DFT results

formula & symmetry & system & theory & remark & result \\
\hline
VZn & P21/m & on the lattice of VCu & optPBE-vdW & - & average DOS within approximately ±0.2 eV of the Fermi level 0.863 states/eV per atom \\
Mg3Nb2O8 & R-3m, No. 166 & - & TASK & doubtful & hole conductivity effective mass (directional harmonic mean) 2.541 m0 \\
Ti4CuAl3 & P4/mmm, No. 123 & - & HSE12s & - & average DOS within approximately ±0.2 eV of the Fermi level 0.546 states/eV per atom \\
In5SnSb3Te & P1, No. 1 & -3.6% uniaxial deformation along [010], cell otherwise fixed & PET-OMat-S (machine-learned potential) & without LO-TO splitting & highest optical phonon frequency at Γ 183 1/cm \\
NaBaAgSnS4 & I-4, No. 82 & 1 GPa & DFT (r2SCAN) & without LO-TO splitting & highest optical phonon frequency at Γ 355 1/cm \\
LuAlTa2O8 & Imm2, No. 44 & - & HSE12 & - & computed E_g^dir 4.914 eV \\
Ti8NbVCo2 & I4/mmm, No. 139 & (001)-plane biaxial strain: +3% & MS-B86bl & - & average DOS within approximately ±0.4 eV of the Fermi level 1.534 states/eV per atom \\
MgZrO3 & R-3c, No. 167 & - & M05-2X & - & computed E_g^dir 9.113 eV \\
MnGaSi & I4/mmm & - & DFT-PBEsol & - & average DOS within approximately ±0.2 eV of the Fermi level 0.662 states/eV per atom; polycrystalline shear modulus in the Voigt-Reuss-Hill approximation 78.88 GPa; isotropic Young's modulus in the Voigt–Reuss–Hill (VRH) scheme 201.6 GPa; elastic constant C11 257.4 GPa; elastic constant C12 111.9 GPa; elastic constant C13 91.03 GPa \\
ZnTiTeO6 & P312, No. 149 & - & DFT-PBEsol & - & average volume per atom 11.1 Å³ per atom \\
Cs2N3Br & P4/mbm, No. 127 & - & DFT (r2SCAN) & - & average volume per atom 27.8 Å³ per atom \\
RuRhPtAl3 & Amm2, No. 38 & (001) biaxial strain, ε_∥ = +3%, ε_⊥ = 0 & AM05 & - & average DOS within approximately ±0.2 eV of the Fermi level 0.248 states/eV per atom \\